Simulation summary

GFN1-xTB (tight binding) predicts that Al1 As2 Ga4 In1 P4 (Cm) has a G_VRH of 33.97 GPa, a VRH Young's modulus of 87.37 GPa, a maximum zone-centre vibrational frequency of the computational cell of 387.7 cm⁻¹ and a formation energy referenced to the Imm2 phases of InGa2P2As and AlGa2P2As of -28.57 meV/atom.